ScGaN$_2$ [No. 156], -1.5% [1-100] uniaxial strain
functional: LDA
calculated smallest valence-to-conduction band gap at the same k-point: 2.522 eV

PbMg$_4$S$_3$Se$_2$ [No. 12]
functional: WC
calculated energy gap: 1.80 eV

Hf$_3$Zr$_3$C [No. 1]
functional: r2SCAN
density of electronic states g(E) within roughly 0.4 eV on either side of the Fermi level: 0.796 states/eV per atom
maximum zone-centre phonon frequency ω$_{max}$ of the modelled cell: 556.0 1/cm
mixing energy relative to Hf$_6$C and Zr$_6$C in the P-31m structure: 2.445 meV atom⁻¹

SrBi$_2$S$_4$ [No. 166]
functional: r2SCAN+rVV10
cell parameter a: 4.091 Å
lattice constant c: 38.43 Å
ρ: 5.670 g/cm³
average nearest-neighbor distance: 2.828 Å

3R-WS$_2$ [No. 160], under biaxial strain of -2.4% in the (0001) plane
functional: rev-vdW-DF2
strain perpendicular to the (0001) plane: 1.435 %

Al$_5$N$_2$Sb$_3$ [No. 44]
functional: r2SCAN
V/N: 19.7 Å^3/atom

Zn$_3$MoO$_6$ [No. 146], (0001)-plane biaxial strain: +2%, cell clamped out of plane
functional: r2SCAN
strain energy: 6.031 meV atom⁻¹
mean in-plane stress σ$_∥$ (positive = tensile): 3.741 GPa

Cr$_5$Al [No. 123]
functional: PBEsol
remark: doubtful
net spin moment: 0.41 Bohr magnetons per atom